N-decorated O vacancy near the interface of amorphous HfO2 on amorphous In3GaZn2O8, 0.5 Å into the a-In3GaZn2O8 from interface 1 / HISS (remark: one site in one model; a metastable level in HSE06; the defect moves or rebonds away from this site; includes a wider rearrangement of the stack; the same calculation in HSE06 missed its lab check) / +3/+2 CTL referenced to the VBM of amorphous In3GaZn2O8 1.94 eV
oxygen interstitial near the heterointerface of an amorphous Al2O3 film on amorphous In3GaZn2O8, 2.3 Å into a-Al2O3 from interface 1, q = +2: 2 O neighbours, q = -2: 1 Al + 1 In + 1 Zn neighbours / HISS (remark: one site in one model; a metastable level in HSE06; its depth differs with its charge; the same calculation in HSE06 missed its lab check) / -1/-2 CTL referenced to the VBM of amorphous In3GaZn2O8 2.48 eV